Compound; Method; Electron effective mass in the ab plane [m0]; me*[001] [m0]
langasite-type La3O14SbSi2Zn3; r2SCAN; 0.57; 0.60